First-principles data

With DFT-PBEsol, we obtain for TaPt in No. 51 (uniaxially strained by -1% along [001]) (remark: without LO-TO splitting) a maximum zone-center phonon frequency (no LO-TO splitting) of 179 cm⁻¹.

With rVV10, we obtain for HfPtSSe3 in No. 156 (remark: without LO-TO splitting) a maximum zone-center phonon frequency (no LO-TO splitting) of 284 cm⁻¹.